Computed values

reaction Rh(hfac)(CO)2* → Rh(CO)2* + hfac* on Rh(111) precovered with 2.5 I per nm², 1.57 nm² cell, hfac: hexafluoroacetylacetonate by rev-vdW-DF2 (remark: the barrier may be too high, as the path starts above the reactants' lowest state) => Rh–O distance in the transition state, breaking bond 2.87 Å, ν‡ (magnitude of the imaginary frequency, fixed slab) 65 1/cm, net adsorbate charge at the transition state from Bader analysis -1.24 e, zero-point energy correction to the forward activation energy -0.03 eV